Simulation summary

| crystal | symmetry | system | functional | lowest optical phonon at the zone centre (negative if imaginary) [cm⁻¹] |
|---|---|---|---|---|
| BiCdSrF | P4/nmm | -1% uniaxial strain along [110] | PBEsol | 38.20 |
| InBrI2 | P-1 | - | r2SCAN+D3(BJ) | 25.24 |